formula  symmetry  system  functional  result
Rb2NbBr5Cl  I4mm, tetragonal  -  r2SCAN+rVV10  heat of formation -1.61 eV/atom
Hf5VSi4  P4/m  -  r2SCAN  Hf 5d contribution to N(EF) in states per eV per Hf atom 0.50; V 3d contribution to N(EF) in states per eV per V atom 0.80; Si 3p contribution to N(EF) in states per eV per Si atom 0.063
GdPd2Si  Pnma, orthorhombic  Gd-155 Mossbauer data  r2SCAN  δ(Gd) relative to the SmPd3 source 0.34 mm/s; Mössbauer quadrupole coupling of gadolinium 4.02 mm/s; EFG Vzz (Gd) 9.12 ×10²¹ V/m²; gadolinium electric field gradient (EFG) asymmetry parameter 0.56
CrPt4CuGa2  P4/mmm, tetragonal  -  r2SCAN + SOC  magnetic anisotropy energy density 4.05 MJ/m³; magnetic anisotropy energy (MAE) 2.9 meV per magnetic atom
TaRh2Au  P4/mmm, tetragonal  -  r2SCAN  L* (CIELAB colour) 82; CIE 1976 a* coordinate 0.00; b* value -3; colour coordinate C* (CIELAB) 3
CaGeO3  I41/a  -  r2SCAN shifted to the HSE06 gap  refractive index n (λ → ∞) 1.80; ε∞ 3.25; refractive index at 589 nm 1.83; birefringence in the long-wavelength limit 0.000; birefringence (λ = 589 nm) 0.001; Vd 48
Zr5GaBi3  P6_3/mcm, hexagonal  -  r2SCAN  ratio of absorption cross-section to particle volume for a small sphere suspended in water at wavelengths of 400 to 700 nm 14 μm²/μm³; ratio of absorption cross-section to particle volume for a small sphere suspended in water at wavelengths of 700 to 1350 nm 4.7 μm²/μm³
Nb13Au3  Amm2, orthorhombic  -  r2SCAN  shortest Nb–Nb distance 2.76 Å; first-neighbor distance r(Nb–Au) 2.77 Å